First-principles data

| Compound | Symmetry | System | Functional | Remark | Mo self-force constant along the softest principal axis [eV/Å²] | Middle eigenvalue of the on-site force-constant matrix of Mo [eV/Å²] | on-site force constant of Mo along the stiffest direction [eV/Å²] |
|---|---|---|---|---|---|---|---|
| diamond cubic silicon | Fd-3m | substitutional molybdenum atom (Mo_Si), charge -1, 1 unpaired electron | DFT (r2SCAN) | sensitive to a small gap between the defect's levels | 14.6 | 16.3 | 16.3 |